{"compound": "fcc Rh", "method": "LAK", "theoretical E_gap [eV]": 0.00, "expt.": "band gap 0 eV (a metal, no gap)"}
{"compound": "Ag2NiSn", "space_group": "P4/nmm", "system": "(100) surface, 6.2 Å film", "method": "DFT (PBE)", "theoretical E_gap [eV]": 0.00}